Task: estimate the PBEsol on HSE06 geometries result for interstitial Cu paired with substitutional Ca on the Al site in sapphire (Al2O3) (charge -1, spin 1/2, about C3 symmetry, nucleus: Ca with 9 O at 2.04 to 2.80 Å, part of the defect, 2.7 Å from the atom with the most spin) (remark: this charge is never the stable one; the isotropic part lacks core polarization).
Answer: isotropic ⁴³Ca hyperfine coupling a -2.94 MHz and axial ⁴³Ca hyperfine coupling b (A∥ = a + 2b) -0.06 MHz